Computed values

tetragonal Sn₈PbGe (tin lead germanide) in P4/m by LDA (remark: doubtful: it includes the strain energy of another functional's geometry) -> energy relative to the composition-weighted average of Sn₄Pb and Sn₄Ge in their I4/m forms 7.464 meV/atom